Co4Ti4Si7 (I4/mmm): theory against experiment

### Lattice constant a
| source | value | notes |
|---|---|---|
| DFT (PBE) | 12.51 Å | calculated |
| expt. | 12.513 Å | V phase, tetragonal, Ti4Ni4Si7 type |

### Lattice constant c
| source | value | notes |
|---|---|---|
| DFT (PBE) | 4.924 Å | calculated |
| expt. | 4.934 Å | V phase, tetragonal, Ti4Ni4Si7 type |